formula	symmetry	system	functional	remark	bulk modulus [GPa]
hexagonal Ga1 Hg1 La1	P6_3/mmc	-	PET-OMat-S (machine-learned potential)	-	55
tetragonal Fe1 Ge2 Sc2 Zn4	I4/mmm	cell parameters taken from Sc2FeAl4Ge2	r²SCAN	-	92
FeCo4Sn	C2/m	-	MACE-MPA-0 (machine-learned potential)	-	154
orthorhombic As1 N1 O1	I2_12_12_1	-	LDA	-	44
Ag2HgSiSTe3	Cm	-	SevenNet-0 (machine-learned potential)	-	20
triclinic Co5 Mo1 Pt1 Ta1	P1	-	PET-OMat-S (machine-learned potential)	-	233
Na2PdI6	R-3	-	rev-vdW-DF2	-	16
orthorhombic As1 Sb1 Si1 Zn1	I2_12_12_1	-	MACE-MPA-0 (machine-learned potential)	-	60
cubic Ca1 Mg1	Pm-3m	-	BLYP	-	22
orthorhombic Ag1 Au1 Ga4 La2	Amm2	-	GGA-PBEsol	-	85
rhombohedral Mn4 Pt3	R3	-	r²SCAN	not the ground state	140
orthorhombic B4 Fe3 Mn1	Pmm2	-	r²SCAN	doubtful	242